Simulation summary

Within LDA, rutile TiO2 with 2 Al_Ti and 1 V_O per 16-f.u. cell (lowest arrangement found, (001) film at -1% biaxial strain, space group Fmm2, the ideal rutile cell's axes a ≤ b, single domain at 0 K and fixed strain) (remark: the same calculation in r2SCAN+rVV10 missed its lab check; the rutile cell can't hold a distortion that may lower it; functionals disagree on whether it's polar; the cell is polar, so this may be a frozen ferroelectric's response; undoped rutile TiO2 comes out much too soft) is found to have a lowest principal value of the static dielectric constant κ of 57.5, a principal static dielectric constant ε2 (ε1 ≤ ε2 ≤ ε3) of 82.1 and a highest principal value of the static permittivity tensor of 307.
Within LDA, rutile TiO2 with 1 Ca_Ti and 1 V_O per 8-f.u. cell (lowest arrangement found, stress-free, space group Cm, the ideal rutile cell's axes a ≤ b, single domain at 0 K and fixed strain) (remark: the same calculation in r2SCAN+rVV10 missed its lab check; undoped rutile TiO2 comes out much too soft) is found to have a lowest principal value of the static dielectric constant κ of 21.4, a principal static dielectric constant ε2 (ε1 ≤ ε2 ≤ ε3) of 34.5 and a highest principal value of the static permittivity tensor of 47.7.
perovskite NaTaO3 ((001) film at -1% biaxial strain, space group Pnma, pseudocubic axes a ≤ b, single domain at 0 K and fixed strain) was studied in PBEsol (remark: the same calculation in r2SCAN+rVV10 missed its lab check; the soft mode is very sensitive to the pseudopotentials), where its lowest principal value of the static dielectric constant κ equals 104, its principal static dielectric constant ε2 (ε1 ≤ ε2 ≤ ε3) equals 116 and its highest principal value of the static permittivity tensor equals 280.
the perovskite phase of LaScO3 ((111) film at +2% biaxial strain, space group P21/c, pseudocubic axes a ≤ b ≤ c, single domain at 0 K and fixed strain) was studied in PBEsol (remark: not checked against measurements), where its lowest principal value of the static dielectric constant κ equals 31.1, its principal static dielectric constant ε2 (ε1 ≤ ε2 ≤ ε3) equals 33.4 and its highest principal value of the static permittivity tensor equals 37.5.
Within LDA, a periodic (111) heterostructure of alternating SrTiO3 and CaTiO3 perovskite layers (3 and 1 cation planes in turn, stress-free, space group P1, pseudocubic axes a ≤ b ≤ c, single domain at 0 K and fixed strain) (remark: the same calculation in r2SCAN+rVV10 missed its lab check; functionals disagree over twofold along one direction; functionals disagree on how polar it is; the cell is polar, so this may be a frozen ferroelectric's response; its symmetry isn't settled; omits the quantum motion that keeps real SrTiO3 non-polar) is found to have a lowest principal value of the static dielectric constant κ of 129, a principal static dielectric constant ε2 (ε1 ≤ ε2 ≤ ε3) of 202 and a highest principal value of the static permittivity tensor of 347.
perovskite SrTiO3 with 1 Ce for Ti in 4 formula units (stress-free, space group P1, pseudocubic axes a ≤ b ≤ c, single domain at 0 K and fixed strain) was studied in r2SCAN+rVV10 with PBEsol's Born charges and ε∞ (remark: this method missed its lab check; the cell is polar, so this may be a frozen ferroelectric's response; omits the quantum motion that keeps real SrTiO3 non-polar), where its lowest principal value of the static dielectric constant κ equals 29.7, its principal static dielectric constant ε2 (ε1 ≤ ε2 ≤ ε3) equals 51.1 and its highest principal value of the static permittivity tensor equals 59.5.
Within r2SCAN+rVV10 with PBEsol's Born charges and ε∞, perovskite SrHfO3 with 1 Y for Hf and 1 Ta for Hf in 8 formula units (lowest arrangement found, stress-free, space group P-1, pseudocubic axes a ≤ b ≤ c, single domain at 0 K and fixed strain) (remark: this method missed its lab check) is found to have a lowest principal value of the static dielectric constant κ of 26.7, a principal static dielectric constant ε2 (ε1 ≤ ε2 ≤ ε3) of 33.6 and a highest principal value of the static permittivity tensor of 38.3.
Within PBEsol, rutile TiO2 with 2 In_Ti and 1 V_O per 12-f.u. cell (lowest arrangement found, stress-free, space group Pm, the ideal rutile cell's axes a ≤ b, single domain at 0 K and fixed strain) (remark: the same calculation in r2SCAN+rVV10 missed its lab check; the rutile cell can't hold a distortion that may lower it; the cell is polar, so this may be a frozen ferroelectric's response; undoped rutile TiO2 comes out much too soft) is found to have a lowest principal value of the static dielectric constant κ of 24.7, a principal static dielectric constant ε2 (ε1 ≤ ε2 ≤ ε3) of 73.3 and a highest principal value of the static permittivity tensor of 74.5.
rutile TiO2 with 2 B_Ti and 1 V_O per 8-f.u. cell (lowest arrangement found, stress-free, space group P1, the ideal rutile cell's axes a ≤ b, single domain at 0 K and fixed strain) was studied in PBEsol (remark: the same calculation in r2SCAN+rVV10 missed its lab check; the rutile cell is probably only metastable; the cell is polar, so this may be a frozen ferroelectric's response; undoped rutile TiO2 comes out much too soft), where its lowest principal value of the static dielectric constant κ equals 29.3, its principal static dielectric constant ε2 (ε1 ≤ ε2 ≤ ε3) equals 31.0 and its highest principal value of the static permittivity tensor equals 42.5.
SrHfO3 perovskite with 2 N on O sites and 1 oxygen vacancy per 8 f.u. (lowest arrangement found, stress-free, space group P1, pseudocubic axes a ≤ b ≤ c, single domain at 0 K and fixed strain) was studied in PBEsol (remark: the same calculation in r2SCAN+rVV10 missed its lab check), where its lowest principal value of the static dielectric constant κ equals 25.4, its principal static dielectric constant ε2 (ε1 ≤ ε2 ≤ ε3) equals 28.9 and its highest principal value of the static permittivity tensor equals 35.3.
the perovskite phase of SrSnO3 ((110) film at +2% biaxial strain, space group Pnma, pseudocubic axes a ≤ b, single domain at 0 K and fixed strain) was studied in r2SCAN+rVV10 with PBEsol's Born charges and ε∞ (remark: not checked against measurements), where its lowest principal value of the static dielectric constant κ equals 15.5, its principal static dielectric constant ε2 (ε1 ≤ ε2 ≤ ε3) equals 17.2 and its highest principal value of the static permittivity tensor equals 18.6.
Within PBEsol, a cell of 16 MgO formula units in the NaCl structure with 3 Be substituting for Mg (lowest arrangement found, stress-free, space group Cm, pseudocubic axes a ≤ b ≤ c, single domain at 0 K and fixed strain) (remark: the same calculation in r2SCAN+rVV10 missed its lab check; r2SCAN+rVV10 misses the rise in permittivity seen in real (Be,Mg)O films) is found to have a lowest principal value of the static dielectric constant κ of 9.25, a principal static dielectric constant ε2 (ε1 ≤ ε2 ≤ ε3) of 9.60 and a highest principal value of the static permittivity tensor of 10.1.
rutile-type TiO2 with 1 Al on the Ti sublattice and 1 F on the O sublattice per 8-formula-unit cell (lowest arrangement found, (110) film at +2% biaxial strain, space group P1, the ideal rutile cell's axes a ≤ b, single domain at 0 K and fixed strain) was studied in PBEsol (remark: the same calculation in r2SCAN+rVV10 missed its lab check; the cell is polar, so this may be a frozen ferroelectric's response; undoped rutile TiO2 comes out much too soft), where its lowest principal value of the static dielectric constant κ equals 72.3, its principal static dielectric constant ε2 (ε1 ≤ ε2 ≤ ε3) equals 113 and its highest principal value of the static permittivity tensor equals 206.
Within PBEsol, a perovskite BaTiO3 supercell of 8 formula units with 1 Ti replaced by Ga and another 1 by Nb (lowest arrangement found, stress-free, space group Cm, pseudocubic axes a ≤ b ≤ c, single domain at 0 K and fixed strain) (remark: the same calculation in r2SCAN+rVV10 missed its lab check; the cell is polar, so this may be a frozen ferroelectric's response) is found to have a lowest principal value of the static dielectric constant κ of 38.5, a principal static dielectric constant ε2 (ε1 ≤ ε2 ≤ ε3) of 79.3 and a highest principal value of the static permittivity tensor of 90.9.
perovskite SrTiO3 with 2 Ta for Ti and 1 Sr vacancy in 8 formula units (lowest arrangement found, stress-free, space group P2, pseudocubic axes a ≤ b ≤ c, single domain at 0 K and fixed strain) was studied in LDA (remark: the same calculation in r2SCAN+rVV10 missed its lab check; the cell is polar, so this may be a frozen ferroelectric's response; omits the quantum motion that keeps real SrTiO3 non-polar), where its lowest principal value of the static dielectric constant κ equals 57.8, its principal static dielectric constant ε2 (ε1 ≤ ε2 ≤ ε3) equals 156 and its highest principal value of the static permittivity tensor equals 189.
rutile TiO2 with 2 Bi for Ti and 1 O vacancy in 12 formula units (lowest arrangement found, stress-free, space group P1, the ideal rutile cell's axes a ≤ b, single domain at 0 K and fixed strain) was studied in LDA (remark: the same calculation in r2SCAN+rVV10 missed its lab check; the rutile cell is partly reconstructed; the rutile cell can't hold a distortion that may lower it; functionals disagree on whether it's polar; the cell is polar, so this may be a frozen ferroelectric's response; undoped rutile TiO2 comes out much too soft), where its lowest principal value of the static dielectric constant κ equals 44.7, its principal static dielectric constant ε2 (ε1 ≤ ε2 ≤ ε3) equals 50.7 and its highest principal value of the static permittivity tensor equals 55.4.
Within LDA, rutile TiO2 with 2 Ga_Ti and 1 V_O per 8-f.u. cell (lowest arrangement found, (101) film clamped to the lattice of MoO2, space group P1, the ideal rutile cell's axes, single domain at 0 K and fixed strain) (remark: the same calculation in r2SCAN+rVV10 missed its lab check; for one orientation of the dopants; undoped rutile TiO2 comes out much too soft) is found to have a lowest principal value of the static dielectric constant κ of 50.9, a principal static dielectric constant ε2 (ε1 ≤ ε2 ≤ ε3) of 73.9 and a highest principal value of the static permittivity tensor of 130.
Within LDA, the perovskite phase of SrHfO3 ((001) film at +1% biaxial strain, space group Pnma, pseudocubic axes a ≤ b, single domain at 0 K and fixed strain) (remark: not checked against measurements) is found to have a lowest principal value of the static dielectric constant κ of 27.6, a principal static dielectric constant ε2 (ε1 ≤ ε2 ≤ ε3) of 28.0 and a highest principal value of the static permittivity tensor of 33.2.
Within LDA, rutile TiO2 with 1 Ca_Ti and 1 V_O per 12-f.u. cell (lowest arrangement found, stress-free, space group Pm, the ideal rutile cell's axes a ≤ b, single domain at 0 K and fixed strain) (remark: the same calculation in r2SCAN+rVV10 missed its lab check; the rutile cell is partly reconstructed; the rutile cell can't hold a distortion that may lower it; functionals disagree on whether it's polar; the cell is polar, so this may be a frozen ferroelectric's response; undoped rutile TiO2 comes out much too soft) is found to have a lowest principal value of the static dielectric constant κ of 88.0, a principal static dielectric constant ε2 (ε1 ≤ ε2 ≤ ε3) of 145 and a highest principal value of the static permittivity tensor of 199.
rutile TiO2 with 2 Al_Ti and 1 V_O per 8-f.u. cell (lowest arrangement found, (100) film at +2% biaxial strain, space group P1, the ideal rutile cell's axes, single domain at 0 K and fixed strain) was studied in LDA (remark: the same calculation in r2SCAN+rVV10 missed its lab check; undoped rutile TiO2 comes out much too soft), where its lowest principal value of the static dielectric constant κ equals 28.8, its principal static dielectric constant ε2 (ε1 ≤ ε2 ≤ ε3) equals 31.7 and its highest principal value of the static permittivity tensor equals 89.9.
Within r2SCAN+rVV10 with PBEsol's Born charges and ε∞, rutile-type TiO2 with 1 Hf substituted for Ti per 8 formula units ((101) film clamped to the lattice of IrO2, space group P-1, the ideal rutile cell's axes, single domain at 0 K and fixed strain) (remark: this method missed its lab check; for one orientation of the dopants; undoped rutile TiO2 comes out much too soft) is found to have a lowest principal value of the static dielectric constant κ of 113, a principal static dielectric constant ε2 (ε1 ≤ ε2 ≤ ε3) of 159 and a highest principal value of the static permittivity tensor of 383.
Within PBEsol, the perovskite phase of GdAlO3 (stress-free, space group Pnma, pseudocubic axes a ≤ b ≤ c, single domain at 0 K and fixed strain) is found to have a lowest principal value of the static dielectric constant κ of 16.8, a principal static dielectric constant ε2 (ε1 ≤ ε2 ≤ ε3) of 17.4 and a highest principal value of the static permittivity tensor of 18.3.
Within r2SCAN+rVV10 with PBEsol's Born charges and ε∞, a cell of 16 MgO formula units in the NaCl structure with 1 Be substituting for Mg ((111) film clamped to the lattice of VN, space group Cm, pseudocubic axes a ≤ b ≤ c, single domain at 0 K and fixed strain) (remark: this method missed its lab check; r2SCAN+rVV10 misses the rise in permittivity seen in real (Be,Mg)O films) is found to have a lowest principal value of the static dielectric constant κ of 8.94, a principal static dielectric constant ε2 (ε1 ≤ ε2 ≤ ε3) of 9.10 and a highest principal value of the static permittivity tensor of 9.91.